First-principles data

Sc4ZrNi5(110) surface [P4/mmm], 4.4 Å thick by hybrid DFT (HSE06) -> density of states N(E) averaged over approximately EF ± 0.2 eV 0.662 states/eV per atom
Ru3RhPt2 [P3m1] by DFT (LDA) -> density of states N(E) averaged over approximately EF ± 0.2 eV 1.107 states/eV per atom
VWMoRu [F-43m] by DFT-PBEsol -> density of states N(E) averaged over approximately EF ± 0.2 eV 0.943 states/eV per atom, ⟨vF⟩ 3.497 10⁵ m/s, VRH shear modulus G 118.8 GPa, VRH-averaged elastic modulus E 313.2 GPa, elastic stiffness constant C11 453.0 GPa, elastic stiffness constant C12 203.5 GPa
LaIr2In2(100) surface [I4/mmm], 8.6 Å thick by r²SCAN+SOC -> density of states N(E) averaged over approximately EF ± 0.2 eV 0.592 states/eV per atom
Y3Co2Zn(110) surface [P4/mmm], 7.1 Å thick by DFT-PBEsol -> density of states N(E) averaged over approximately EF ± 0.2 eV 0.872 states/eV per atom, largest on-site spin moment 0.000 μ_B
TiPtSi2 [Pmn21] by r²SCAN+SOC -> density of states N(E) averaged over approximately EF ± 0.2 eV 0.382 states/eV per atom
PdSn(10-10) surface [P63/mmc], 14.1 Å thick by DFT-PBEsol -> density of states N(E) averaged over approximately EF ± 0.2 eV 0.530 states/eV per atom
PdAg2 [I4/mmm], (001) surface, 5.9 Å film by WC -> density of states N(E) averaged over approximately EF ± 0.2 eV 0.337 states/eV per atom